Simulation summary

Compound  Space group  Case  Functional  Remark  Result
H–Si(111) (one H on each surface Si)  -  ordered monolayer of the alkene C13H27N (Si-H* + R-CH=CH2 → Si-CH2CH2R*, R = 11-aminoundecyl), 3.91 molecules per nm², 2 per cell  BEEF-vdW on rev-vdW-DF2 geometries  this kind of calculation missed its lab check; such changes were mostly too negative  work function shift ΔΦ on coating (vacuum-level step, excluding band bending) -1.49 eV
amorphous indium gallium oxide with an atomic In:Ga ratio of 1:1  -  O atom (bonded to 2 In and 1 Ga; 3.20 Å from the defect) at interstitial H (charge +1; as a hydroxyl; nearest metals In at 2.6 Å, In at 2.6 Å, In at 3.0 Å, In at 3.4 Å and In at 3.4 Å)  r2SCAN  such values missed their lab check; a learned potential made the glass  oxygen-17 quadrupolar coupling C_Q 5.46 MHz; η (EFG) 0.09
α-Al₂O₃  R3̄c  substitutional C on the Al site next to an Al monovacancy, charge +2, C1 but nearly C3 symmetry, local vibrational mode: the highest of 3  HSE06 at r²SCAN's lattice  its lab check passed, but had no case like this; the ground state's spin is unsure  harmonic wavenumber ν̃ 1507 1/cm
water-induced splitting of the Si–N linkage of SiF₃-NHSiH₃ (a molecular model of silicon nitride) in aqueous media  -  6 further explicit waters, in pure water, associative path  ωB97M-V/C-PCM//B3LYP-D4  this method missed its lab check; rough, as its top isn't a saddle; ωB97M-V's Si-N barriers are far below those from measured etch rates  effective activation Gibbs energy at 25 °C (maximum rise above the lowest preceding minimum, reactants included) 31.9 kJ/mol; log10 k (Eyring, per bond, k in s⁻¹, 25 °C, pure water) 7.2
MoC  P6̄m2  vacancy-mediated Re diffusion, on Mo's site, paired with a vacancy of Mo  RPBE on r²SCAN geometries  the same calculation in r2SCAN missed its lab check; a structure wasn't relaxed in its final electronic state  activation energy for diffusion with a frozen-in vacancy concentration 3.09 eV
C  Fd3̄m  O on a lattice site, net spin 1 μB at charge -1 and 0 μB at charge -2  HISS  such values missed their lab check  PL FWHM (0 K, hole capture, initial charge -2) 0.24 eV
amorphous gallium zinc oxide with an atomic Ga:Zn ratio of 5:1  -  Ga atom (with a share of the trapped electrons; neighbours O at 1.88, 1.89 and 1.90 Å; nearest metal Ga at 2.51 Å; 2.52 Å from the defect) at interstitial H (charge -1; as a hydroxyl; nearest metals Zn at 2.5 Å, Ga at 2.5 Å, Ga at 2.5 Å, Ga at 2.6 Å and Ga at 2.8 Å)  r2SCAN  not checked against measurements; a learned potential made the glass; metals trap two of the electrons; includes a lasting rearrangement of the glass; without the cell's charged background, about 0.2 eV higher per unit of positive charge; with the core hole its sign may differ  initial-state chemical shift of the Ga 1s binding energy from its mean in the defect-free film -0.12 eV; initial-state contribution to the Ga 1s binding energy shift, referenced to the same atom with no defect present 0.44 eV
an antiparallel bilayer of CdI2-type ZnBr2 on ZrSe2 with its upper layer shifted 7/12 of the cell's long diagonal from AbC CbA stacking  -  sites lettered from the bottom, anions in capitals, strained to a common lattice, AbC AcB is at 1/3  r²SCAN+rVV10  not checked against measurements  total energy relative to the AbC AcB stacking 14.48 meV per unit cell; interlayer spacing d (between the facing atomic planes) 3.308 angstrom; electrostatic potential step Δφ across the slab (vacuum above minus below) 70.3 mV
low-density amorphous InGaZnO₄ (5.24 g/cm³)  -  O vacancy holding one H (charge +1)  r2SCAN  not checked against measurements; a learned potential made the glass; with the core hole its sign may differ; some sites aren't minima in HSE06; some sites include a lasting rearrangement of the glass  1σ scatter in the initial-state O 1s XPS binding-energy shift among 24 sites, each averaged over the O within 4 Å of the defect, relative to the same atoms without it 0.13 eV
heavily doped InGaZnO₄ (R3m) in which 1.4×10²¹ tellurium atoms per cm³ replace 11.1% of the indium atoms  -  crystal with Ga and Zn in separate layers, periodic array of neutral dopants, at the undoped r2SCAN lattice, site symmetry m, no spin-orbit coupling  r2SCAN  the same calculation in HSE06 missed its lab check; another form is close in energy, and other methods may prefer it  calculated doping-induced band gap change between the host-like band edges 0.317 eV
short-circuited IrO₂(100)/Hf₀.₅Zr₀.₅O₂(001)/IrO₂(100) capacitor with a polar Pca2_1 film and O-terminated electrodes  -  8 cation planes thick, ordered alloy, rutile IrO2 strained to fit the film, abrupt single-domain model, polarization counted from cubic fluorite, with 1/2 O removed and 1/2 F added for each outermost cation at its top interface, polarized toward the top interface, planes counted from the interface that the polarization points away from  r²SCAN+rVV10  not checked against measurements; an electrode reconstructed; the film became distorted at an interface  average Bader charge of the cations in cation plane 7 2.67 e; average Bader charge of the cations in cation plane 8 2.63 e
Ru  P63/mmc  Al-Cl pair (Al on Ru's site and Cl off-centre on a vacant Ru site), 96-site supercell, 3.68 Å apart, on lattice sites 4.27 Å apart, sharing 3 host neighbours, Cl beside 3 Ru  PBEsol on rescaled r²SCAN geometries  the same calculation in r2SCAN missed its lab check on indium's pairs in Cu and Ag; may include binding to the vacancy beside Cl; the interaction reaches far, so further shells and periodic images may matter  binding energy (positive for attraction) -0.080 eV
aqueous-phase reaction of HF₂⁻ with SiH(SiH₃)₂-SiH₃ (Si cluster model) that breaks the Si-Si bond  -  2 further explicit waters, etchant at 1 mol/L, associative path  ωB97M-V/C-PCM//B3LYP-D4  this method missed its lab check  effective activation Gibbs energy at 25 °C (maximum rise above the lowest preceding minimum, reactants included) 108.6 kJ/mol; log10 of the Eyring rate constant per bond (s⁻¹) at 25 °C and 1 M etchant -6.2
AlN(0001), with NH2 on three in four of the top Al atoms and NH3 on the rest, then modified (NH2 replaced by Cl: 1.0 per nm²)  -  recoil ejection of Cl from the surface, kick along the outward normal to the Cl atom, which has 1 Cl-Al bond to the surface and lies 0.22 Å below the highest atom, 1.00 nm² cell at 0 K, one trajectory after a recoil of 6.736 eV  r²SCAN molecular dynamics  -  outward z-displacement of Cl at time 68.78 fs 3.52 angstrom
dissociation of adsorbed TiI₄ into adsorbed TiI₃ and I on the H-covered, Al-terminated Al₃Ti(110) surface (17.1 H nm⁻²)  -  1.4 nm² cell  harmonic transition-state theory on rev-vdW-DF2  this method missed its lab check on clean surfaces' barriers; the surface itself rearranges; the layer rearranges into a higher form than its reference, and a lower one may exist; an adsorbed state may be short-lived; it may split as it lands; the search may have missed a lower arrangement of the layer; may be too fast, as any rise to the separated fragments isn't counted  log10 of the forward rate coefficient in s⁻¹ at 200 °C 10.7; log10 of the forward rate coefficient in s⁻¹ at 300 °C 11.0; log10 of the forward rate coefficient in s⁻¹ at 400 °C 11.2
4H-SiC  P6₃mc  antisite C on the Si sublattice next to substitutional N on the C site, 4H polytype, charge 0, spin 1/2, on the hexagonal site of C and the quasi-cubic site of Si, about Cs symmetry, nucleus: Si with 4 C at 1.87 to 1.90 Å, 2.66 Å from the atom with the most spin, mean of 2 alike  PBEsol on HSE06 geometries  the isotropic part lacks core polarization  isotropic hyperfine interaction with the ²⁹Si nucleus -64.8 MHz; anisotropic HF interaction constant b for ²⁹Si (defined by A∥ = a + 2b) -3.24 MHz
the reaction Si3H8* → SiH3SiH2SiH2* + H* on Si-terminated tetragonal WSi2(112) precovered with 18.5 W per nm²  -  1.24 nm² cell  r²SCAN+rVV10//rev-vdW-DF2  the same calculation in rev-vdW-DF2 missed its lab check on clean surfaces' barriers; an adsorbate has partly split; an adsorbed state may be short-lived; the layer is metastable; no saddle, as the path falls straight to the products; a reactant or product has no intact minimum; further bonds break past the saddle  proposed-path peak energy vs. separately adsorbed products 0.16 eV
ordered Hf₀.₅Zr₀.₅O₂  Pc  substitutional W on the Hf site next to substitutional Y on the Zr site, polar orthorhombic phase, Hf and Zr in alternate (001) planes, charge -1, spin 1, about C1 symmetry, nucleus: Hf with 7 O at 2.03 to 2.26 Å, 3.48 Å from the atom with the most spin  DD-PBE0 on HSE06 geometries  hardly checked against measurements for such a metal; the isotropic part lacks core polarization  isotropic component of the ¹⁷⁷Hf hyperfine tensor 5.86 MHz; axial part (A∥ − A_iso)/2 of the ¹⁷⁷Hf hyperfine tensor 0.27 MHz
Mo(110) surface with a 1/2 ML (2×1) oxygen overlayer in threefold sites  -  surface O atom (bonded to 3 Mo, and to Hf of the adsorbate; 0.2 Å above the adsorbate-free surface's top heavy atom) beside intact adsorbed HfCp2Cl2, coverage 0.89 per nm²  r²SCAN+rVV10  -  shortest O–Mo bond 2.09 angstrom; length of the longest oxygen–molybdenum bond 2.20 angstrom; O–Hf bond length to the adsorbate 2.15 angstrom
ScAl  Pm-3m  free-standing 0.51 nm thick (100) film, 3 atomic layers, both faces Al-terminated, 300 K, current along [010]  r2SCAN  not checked against measurements; another spin state competes  width-normalized ballistic conductance at ΔEF = -0.2 eV 5.37 G₀/nm; width-normalized ballistic conductance at ΔEF = -0.1 eV 4.83 G₀/nm; width-normalized ballistic conductance at ΔEF = +0.1 eV 3.73 G₀/nm; width-normalized ballistic conductance at ΔEF = +0.2 eV 3.21 G₀/nm
gas-phase reaction RhCl(CO)₂ + CH₃SH → Rh(CH₃S)(CO)₂ + HCl  -  -  PBE0-D3(BJ) on a saddle from the learned potential OrbMol-v2  not checked against measurements; DFT didn't confirm this saddle  electronic energy of the singlet transition state relative to the separated reactants -24.4 kJ/mol
CoSi₂  Fm3̄m  cleavage fracture on a (111) plane decorated with C_Si substitutional defects, fluorite-type structure, 2.05 C per nm² or 1 per 4 primitive cells of the plane, neutral cell, cut between atomic planes 1.53 Å apart, with Si outermost on both sides  r2SCAN  r2SCAN probably overstates the clean faces' magnetism  energy per unit area to pull the two half-crystals rigidly apart by 0.25 Å 0.418 J/m^2; energy per unit area to pull the two half-crystals rigidly apart by 0.45 Å 1.014 J/m^2; energy per unit area to pull the two half-crystals rigidly apart by 0.65 Å 1.617 J/m^2; energy per unit area to pull the two half-crystals rigidly apart by 0.9 Å 2.238 J/m^2; energy per unit area to pull the two half-crystals rigidly apart by 1.4 Å 2.987 J/m^2; energy per unit area to pull the two half-crystals rigidly apart by 2.2 Å 3.386 J/m^2
amorphous indium gallium zinc oxide with an atomic ratio of In:Ga:Zn = 3:1:1  -  Zn atom (bonded to 4 O; to 5 O without the defect; 3.97 Å from the defect) at an O vacancy holding two H (charge +2; as one H on metal and a hydroxyl; the missing O was bonded to 2 In and 1 Ga; nearest metals Ga at 1.7 Å, In at 2.3 Å, In at 2.9 Å, In at 3.3 Å and Zn at 3.4 Å)  HSE06 on r²SCAN geometries  such values missed their lab check; a learned potential made the glass; includes a lasting rearrangement of the glass  ⁶⁷Zn quadrupole coupling C_Q (eQV_zz/h) -23.0 MHz
Y₂O₃(111) (bixbyite, fluorinated, bridging F at 3.1 nm⁻²)  -  Cl atom (bonded to 3 Y of the surface) of reacted MoO2Cl2 (split into ClMoO2 (on O and Y) and Cl (on Y)), coverage 0.52 per nm²  r²SCAN+rVV10  other products may be lower  shortest Cl–Y_surf bond distance 2.90 angstrom; length of the longest bond from chlorine to surface yttrium 2.97 angstrom; height above the topmost non-hydrogen atom of the adsorbate-free surface 0.5 angstrom